First-principles data

GGA-PBEsol run on Ni3Ga (I4/mmm) finished: elastic constant C33 = 240.2 GPa, elastic constant C44 = 128.2 GPa, Poisson's ratio (Hill average) = 0.342, longitudinal speed of sound in a polycrystal = 5.741 km/s, transverse speed of sound in a polycrystal = 2.813 km/s, elastic Debye temperature = 423.2 K
GGA-PBEsol run on Zr3TiC2Ga2 (P3m1) finished: elastic constant C33 = 239.7 GPa, elastic constant C44 = 91.31 GPa, Poisson's ratio (Hill average) = 0.215, longitudinal speed of sound in a polycrystal = 6.479 km/s, transverse speed of sound in a polycrystal = 3.901 km/s, elastic Debye temperature = 511.6 K
GGA-PBEsol run on BaMnAlIn2 (P4/mmm) finished: elastic constant C33 = 155.5 GPa, elastic constant C44 = 24.49 GPa, Poisson's ratio (Hill average) = 0.259, longitudinal speed of sound in a polycrystal = 4.339 km/s, transverse speed of sound in a polycrystal = 2.475 km/s, elastic Debye temperature = 283.3 K
r²SCAN run on MgPd5Zn2 (I4/mmm) finished: elastic constant C33 = 170.9 GPa, elastic constant C44 = 87.07 GPa, Poisson's ratio (Hill average) = 0.340, longitudinal speed of sound in a polycrystal = 4.743 km/s, transverse speed of sound in a polycrystal = 2.335 km/s, elastic Debye temperature = 319.5 K
r²SCAN run on YGe2 (I41/amd) finished: elastic constant C33 = 132.3 GPa, elastic constant C44 = 10.30 GPa, Poisson's ratio (Hill average) = 0.351
GGA-PBEsol run on Hf4Si2CO (P-3m1) finished: elastic constant C33 = 261.8 GPa, elastic constant C44 = 122.5 GPa, Poisson's ratio (Hill average) = 0.303, longitudinal speed of sound in a polycrystal = 4.992 km/s, transverse speed of sound in a polycrystal = 2.654 km/s, elastic Debye temperature = 360.0 K
r²SCAN run on Ti2WP2 (P4/mbm) finished: elastic constant C33 = 293.4 GPa, elastic constant C44 = 123.2 GPa, Poisson's ratio (Hill average) = 0.254, longitudinal speed of sound in a polycrystal = 6.452 km/s, transverse speed of sound in a polycrystal = 3.707 km/s, elastic Debye temperature = 507.7 K
WC run on Sr2RhCdN (P4/mmm) finished: elastic constant C33 = 278.2 GPa, elastic constant C44 = 35.17 GPa, Poisson's ratio (Hill average) = 0.285, longitudinal speed of sound in a polycrystal = 4.538 km/s, transverse speed of sound in a polycrystal = 2.490 km/s, elastic Debye temperature = 295.7 K